Q: What does DD-PBE0 on HSE06 geometries give for Rh_Ge in rutile GeO2 (space group #136) (charge +1, spin 1, about D2h symmetry, nucleus: Ge with 6 O at 1.87 to 1.95 Å, 3.47 Å from the atom with the most spin, mean of 4 alike)?
A: The CQ(⁷³Ge) is 19.5 MHz and the N↑ − N↓ in the atom's Voronoi cell is -0.002 electrons.